DFT results

When SnMg7Ge8O24 (#146) (NM calculation) is calculated with r2SCAN+U, the density is 5.15 g/cm³.
When a (301) slab of Al4Nb2Sc (#139) is calculated with r2SCAN meta-GGA, the specific surface energy is 1.96 J/m2.
We ran r2SCAN+rVV10 on wurtzite zinc telluride and found that its G is 25 GPa and its Young's modulus (Y) is 64 GPa. Measurements on ZnTe (F-43m) find a shear modulus of 23.5 GPa and a Young's modulus of 61.1 GPa.
When Al8Fe4Gd (#139) is calculated with r2SCAN meta-GGA, the largest atomic magnetic moment is 7.19 μ_B, the magnetization is 0.00 T, the magnitude of the spin polarization at the Fermi level is 43 % and the energy gain of the FM state over the most stable alternative spin configuration is -25 meV per magnetic atom.
When Sr4Cu2O7 (P21/c) is calculated with r2SCAN meta-GGA, the bulk elastic modulus is 106 GPa.
We ran HSE06 hybrid DFT on NbCuO3 (#63) and found that its enthalpy of formation is -1.94 eV atom⁻¹.
When IrTi (#123) is calculated with r2SCAN, harmonic, the r2SCAN-calculated lowest optical vibrational frequency at Γ (minus sign for imaginary modes) is 186 cm^-1, the frequency of the top phonon branch at Γ at the r2SCAN level, ignoring LO-TO splitting is 199 cm^-1, the softest cell-doubling zone-boundary phonon in r2SCAN (imaginary frequencies given as negative) is -90 cm^-1, the r2SCAN most negative phonon frequency (0 if no imaginary modes) is -90 cm^-1 and the highest phonon frequency calculated with r2SCAN is 352 cm^-1.
We ran r2SCAN meta-GGA on Ta3TiN4 (#221) and found that its G is 153 GPa and its Young's modulus (Y) is 399 GPa.